Computed values

When an O atom (bonded to 2 In and 2 Zn; 3.55 Å from the defect) at interstitial H (charge -1; as a hydroxyl; nearest metals Zn at 2.6 Å, In at 2.6 Å, In at 2.7 Å, Ga at 3.0 Å and In at 3.4 Å) in amorphous InGaZnO₄ quenched at 270 K/ps is calculated with LAK on r2SCAN geometries (remark: such values missed their lab check; a learned potential made the glass; metals trap two of the electrons, and in HSE06 such forms are almost never as stable as charge +1), the quadrupole coupling C_Q of ¹⁷O is 2.77 MHz.